We ran transition-state theory on rev-vdW-DF2//r2SCAN+rVV10 on the reaction Ru(EtCp)2 → C14H17Ru* + H* (by C-H scission; Ru(EtCp)2 = bis(ethylcyclopentadienyl)ruthenium) at a full inhibitor layer of aniline (bound by aniline → C6H6N* + ½ H2; 3.3 per nm²), less one molecule per cell, on clean ruthenium (10-10) surface (0.92 nm² cell, gas at 10 Pa) (remark: not checked against measurements; its electronic state is in doubt; r2SCAN+rVV10's magnetism here may be an artefact; with estimated vibrations) and found that its log10 of the back-reaction rate constant in s⁻¹ at 250 °C is 7.5 and its log10 γ (γ = reaction probability per collision) at 250 °C is 0.0.
When the reaction O-H* + Hf(NMe2)4 → O-Hf(NMe2)3* + HNMe2 (Hf(NMe2)4 = tetrakis(dimethylamido)hafnium) at a full inhibitor layer of butylphosphonic acid (bound by BuPO3H2 + OH* → PC4H10O3* + H2O; 3.4 per nm²), less one molecule per cell, on a-MoO3 surface (4.1 OH nm⁻²) representing the native oxide of molybdenum (1.46 nm² cell) is calculated with r2SCAN+rVV10 (remark: not checked against measurements; a structure isn't fully relaxed; one patch of a glass that a learned potential made; the reference layer relaxed to a lower form), the reaction energy to the fully separated products, referenced to the separated reactants is -2.04 eV.
When (cyclopentadienyl)tris(dimethylamido)hafnium adsorbed on clean copper (100) surface (1.01 nm² cell) is calculated with transition-state theory on rev-vdW-DF2//r2SCAN+rVV10 (remark: this method missed its lab check on desorption; crowded by its periodic images; the adsorbed molecule has a nearly broken bond), the Arrhenius activation energy for molecular desorption (250 °C) is 1.17 eV, the decadic logarithm of the molecular desorption rate constant in s⁻¹ at 150 °C is 5.2, the decadic logarithm of the molecular desorption rate constant in s⁻¹ at 250 °C is 7.9, the decadic logarithm of the molecular desorption rate constant in s⁻¹ at 350 °C is 9.7 and the decadic logarithm of the molecular desorption rate constant in s⁻¹ at 450 °C is 11.0.
We ran r2SCAN+rVV10 on the reaction [C4H9S]* + MoO2Cl2 → Cl* + [C4H9S]MoO2Cl at a full inhibitor layer of butanethiol (bound by BuSH → C4H9S* + H*; 4.4 per nm²) on bare NiSi(010) surface, indexed in Pnma with b as the shortest axis (1.13 nm² cell) (remark: not checked against measurements; from a constrained structure, not a true saddle; the products lie above the transition state; the slab has a lower form; the top is only an upper limit; the top may be a constrained point on the way into the layer) and found that its transition-state level, with the zero of energy at the separated reactants is -0.32 eV.
We ran transition-state theory on r2SCAN+rVV10 on the reaction [C6H6N]* + GaCl3 → Cl* + [C6H6N]GaCl2 at a full inhibitor layer of aniline (bound by aniline + OH* → C6H6N* + H2O; 4.2 per nm²) on a-HfO2 (6.7 OH/nm²) (1.19 nm² cell, gas at 10 Pa) (remark: not checked against measurements; from a constrained structure, not a true saddle; one patch of a glass that a learned potential made; the top may be a constrained point on the way into the layer; with estimated vibrations) and found that its Arrhenius activation energy at 250 °C, relative to the adsorbed state is 1.04 eV, its log10(ν / s⁻¹) of the reaction out of the adsorbed state at 250 °C is 13.1, its log10 k_fwd (k_fwd in s⁻¹, adsorbed reactant) at 250 °C is 3.1 and its log10 γ (γ = reaction probability per collision) at 250 °C is -4.7.
We ran transition-state theory on r2SCAN+rVV10 on the reaction CoCp2 → C10H9Co* + H* (by C-H scission, and then H2O leaves to the gas, taking the surface's OH with it; CoCp2 = bis(cyclopentadienyl)cobalt) on non-crystalline RuO2 skin on Ru(0001) carrying 3.8 OH groups per nm² (native oxide of ruthenium, modelled) (1.57 nm² cell, gas at 10 Pa) (remark: this method missed its lab check on sticking probabilities; crowded by its periodic images; one patch of a glass that a learned potential made; the adsorbed molecule is an ion) and found that its Arrhenius activation energy at 250 °C, relative to the adsorbed state is 1.22 eV, its log10(ν / s⁻¹) of the reaction out of the adsorbed state at 250 °C is 12.2 and its log10 k_fwd (k_fwd in s⁻¹, adsorbed reactant) at 250 °C is 0.4.
We ran transition-state theory on HSE06-D3(BJ)//r2SCAN+rVV10 on (1,3-cyclohexadiene)(methylcyclopentadienyl)iridium adsorbed on amorphous Si3N4 film surface with NH2 and NH site densities of 4.3 and 4.3 nm⁻², respectively (1.16 nm² cell, gas at 10 Pa) (remark: not checked against measurements; one patch of a glass that a learned potential made; the slab has a lower form) and found that its log10(equilibrium coverage) of the molecularly adsorbed species at 250 °C, as a fraction of sites and with reactions neglected is -4.8.
When the reaction O-H* + Mo(NtBu)2(NMe2)2 → O-Mo(NtBu)(NHtBu)(NMe2)2* (Mo(NtBu)2(NMe2)2 = bis(tert-butylimido)bis(dimethylamido)molybdenum) on wurtzite CoO(0001) with 5.7 bridging OH per nm² (a model of cobalt's native oxide) (1.40 nm² cell, gas at 10 Pa) is calculated with transition-state theory on r2SCAN+rVV10 (remark: this method missed its lab check on sticking probabilities; the product can fall back, so it assumes a further step that takes 1 s; with estimated vibrations), the log10(net TOF / s⁻¹) at 150 °C, without competing reactions is 3.8, the log10(net TOF / s⁻¹) at 250 °C, without competing reactions is 1.7, the log10(net TOF / s⁻¹) at 350 °C, without competing reactions is -1.7 and the log10(net TOF / s⁻¹) at 450 °C, without competing reactions is -4.2.
We ran rev-vdW-DF2//r2SCAN+rVV10 on the reaction [C4H9S]* + LaCp3 → C5H5* + [C4H9S]La(C5H5)2 (LaCp3 = tris(cyclopentadienyl)lanthanum) at a full inhibitor layer of butanethiol (bound by BuSH → C4H9S* + ½ H2; 5.6 per nm²), less one molecule per cell, on pristine (100) surface of TiN (1.78 nm² cell) (remark: not checked against measurements; in the adsorbed product the ligand only bridges to the surface; other bonds change too; the reference layer relaxed to a lower form) and found that its final-state energy with products adsorbed, relative to reactants at infinite separation is 1.13 eV.
We ran transition-state theory on optB88-vdW//r2SCAN+rVV10 on tris(tert-butoxy)(hydroxy)silane adsorbed on a full inhibitor layer of aniline (bound by aniline → C6H6N* + ½ H2; 2.7 per nm²) on clean tungsten (110) surface (1.48 nm² cell) (remark: not checked against measurements; with estimated vibrations) and found that its Arrhenius activation energy for molecular desorption (250 °C) is 1.20 eV, its decadic logarithm of the molecular desorption rate constant in s⁻¹ at 150 °C is 5.4, its decadic logarithm of the molecular desorption rate constant in s⁻¹ at 250 °C is 8.1 and its decadic logarithm of the molecular desorption rate constant in s⁻¹ at 350 °C is 10.0.
We ran transition-state theory on r2SCAN+rVV10 on the reaction [C8H18O3P]* + Mo(CO)6 → [C8H18O3P]Mo(CO)5* + CO at a full inhibitor layer of octylphosphonic acid (bound by OctPO3H2 + OH* → PC8H18O3* + H2O; 4.1 per nm²), less one molecule per cell, on a-SiO2 (4.1 OH/nm²) (1.45 nm² cell, gas at 10 Pa) (remark: not checked against measurements; an unconfirmed saddle; one patch of a glass that a learned potential made; the reference layer relaxed to a lower form; the separated products may be too high; the slab has a lower form; with estimated vibrations) and found that its log10(net TOF / s⁻¹) at 150 °C, without competing reactions is -17.7, its log10(net TOF / s⁻¹) at 250 °C, without competing reactions is -14.4 and its log10(net TOF / s⁻¹) at 350 °C, without competing reactions is -12.1.
When the reaction N-H* + Ru(EtCp)2 → N-Ru(EtCp)* + EtCpH (Ru(EtCp)2 = bis(ethylcyclopentadienyl)ruthenium) on θ-TaN(0001) with every next-layer N site taken by NH (0.89 nm² cell, gas at 10 Pa) is calculated with transition-state theory on optB88-vdW//r2SCAN+rVV10 (remark: not checked against measurements; its electronic state is in doubt), the E_a,des of the gaseous product at 250 °C (Arrhenius) is 0.78 eV and the decadic logarithm of the rate constant for release of the gaseous product from the surface in s⁻¹ at 250 °C is 9.5.